According to r2SCAN, LiPr₂(CN₂)₂F₃ (space group No. 15) has a bulk modulus of 103 GPa.

At the r2SCAN+rVV10 level, In₄As₃S (space group No. 121) shows a formation energy of -0.34 eV/atom.